Calculated properties

| compound | case | functional | remark | stable charge state at the a-ZrO2 VBM [e] | stable charge state at the CBM of amorphous ZrO2 [e] |
|---|---|---|---|---|---|
| interstitial O near the interface of amorphous ZrO2 on amorphous Al2O3 | 0.2 Å into the amorphous Al2O3 from interface 2, bonded to 1 Al + 1 O + 2 Zr at charge 0, bonded to 1 Al + 2 Zr at charge -2 | r2SCAN meta-GGA | one site in one model; shallow levels aren't counted | 0.00 | -2 |